[transition-state theory on optB88-vdW//r2SCAN+rVV10 (no better than guessing on published processes)] bare TiN(100) versus amorphous SiO2 with 4.1 OH per nm², initial uptake of MoOCl4 after the inhibitor pyridine (100 Pa; a full layer wherever it stays), precursor at 10 Pa (remark: r2SCAN+rVV10 missed its lab check on sticking probabilities; first steps on ideal surfaces, not a film's selectivity; one patch of a glass that a learned potential made; the slab has a lower form; this approach missed its lab check on selectivity; uptake on TiN(100) may be too high): log10 of the uptake rate on TiN(100) over that on SiO2 (250 °C) = 1.1, log10 of the uptake rate on TiN(100) over that on SiO2 (400 °C) = 1.9